Simulation summary

Sc₄Ga₄Ti₇GeNb₄Sb₄O₄₈(010) surface [Cm]
functional: r²SCAN
surface energy: 1.13 J/m²

ErHg₂In(211) surface [Fm3̄m]
functional: LDA
surface energy: 0.88 J/m²

ordered SnSb₀.₅As₁.₅(101) surface [I4/mmm]
functional: r²SCAN+rVV10
surface energy: 0.54 J/m²

Cs₂MgTiTe₄(001) surface [C2/c]
functional: r²SCAN+rVV10
surface energy: 0.23 J/m²

GaSi₄As(100) surface [P2₁2₁2₁]
functional: r²SCAN
surface energy: 1.22 J/m²

Rb₃As₄OCl₆F₇(010) surface [P1]
functional: r²SCAN
surface energy: 0.09 J/m²

Hg₅CdS₆(101) surface [Cm]
functional: r²SCAN
surface energy: 0.28 J/m²

Ta₂WRe(111) surface [Cmmm]
functional: r²SCAN
surface energy: 3.42 J/m²

CoAl₅Te₃O₁₈(011̄1) surface [P321], ISPIN = 1
functional: r²SCAN
remark: may be polar
surface energy: 1.67 J/m²

TiO2 [Pbcn], (011) surface
functional: r²SCAN
surface energy: 1.08 J/m²
experimental value: TiO2 (rutile, P42/mnm): mean surface energy = 2.2 J/m² (surface enthalpy)

LuBO₃(101̄2) surface [P6̄2c]
functional: r²SCAN
surface energy: 1.36 J/m²

CdGa₂SnP₄(101) surface [P4̄2m]
functional: r²SCAN+rVV10
remark: may be polar
surface energy: 0.94 J/m²

Cs₂Te(210) surface [Pnma]
functional: r²SCAN+rVV10
surface energy: 0.26 J/m²

AlWO4 [C2/m], (11-1) surface
functional: r²SCAN+U+rVV10
surface energy: 1.89 J/m²

KCdAs(100) surface [Pbca]
functional: r²SCAN
surface energy: 0.32 J/m²

MgBe₇O₈(101̄0) surface [P3m1]
functional: r²SCAN
surface energy: 1.22 J/m²

majindeite (Mg₂Mo₃O₈), (101̄3) facet
functional: r²SCAN
remark: may be polar
surface energy: 1.46 J/m²

AgCdAuGeTe4 [I-4], (121) surface
functional: r²SCAN
surface energy: 0.28 J/m²

ordered K₀.₅Na₀.₅TaSi₂O₇(100) surface [Pc]
functional: r²SCAN
remark: may be polar
surface energy: 0.69 J/m²

Tb₅Fe₁₂Sb₇(001) surface [P4/mmm]
functional: r²SCAN
surface energy: 0.39 J/m²

CrN₂(101̄3) surface [P6₃/mmc], ISPIN = 1
functional: r²SCAN
surface energy: 2.68 J/m²

Sc₂Ti₂ReIn(111) surface [P4/mmm]
functional: PBEsol
surface energy: 1.67 J/m²

Mg₂HgSe₃(101) surface [Cc]
functional: r²SCAN+rVV10
surface energy: 0.52 J/m²

LiPd₂Ga(0001) surface [P6₃/mmc], same orientation, cut at a different position
functional: r²SCAN
surface energy: 0.81 J/m²

CsAcS2 [R-3m], (10-17) surface
functional: r²SCAN+rVV10
surface energy: 0.49 J/m²

orthorhombic LaCrO₃(121) surface
functional: r²SCAN
surface energy: 1.47 J/m²

hexagonal NbSi₂(101̄0) surface
functional: r²SCAN
surface energy: 2.27 J/m²

Sr₃RuO₅(001) surface [P4/mbm]
functional: r²SCAN
surface energy: 0.72 J/m²

CaBe₂Zn₉(211) surface [I4₁/amd]
functional: r²SCAN
surface energy: 1.29 J/m²

ordered Ca₃Al₂Sb₃.₇₅As₀.₂₅(001) surface [Pm]
functional: r²SCAN
remark: may be polar
surface energy: 0.60 J/m²

Mg3InP3 [R3m], (0001) surface
functional: r²SCAN
remark: may be polar
surface energy: 0.87 J/m²

RbWSbO6 [Ima2], (112) surface
functional: r²SCAN
remark: may be polar
surface energy: 1.08 J/m²